Simulation summary

Formula, Space group, Theory, Result
MnRh, "Pm-3m, no. 221", r²SCAN, manganese phonon band centre 205 cm-1; rhodium phonon band centre 143 cm-1
CsC4O2N2H3S, "C2/m, no. 12", r²SCAN, cesium phonon band centre 52 cm-1; carbon phonon band centre 906 cm-1; oxygen phonon band centre 479 cm-1; nitrogen phonon band centre 755 cm-1; hydrogen phonon band centre 1702 cm-1; sulfur phonon band centre 235 cm-1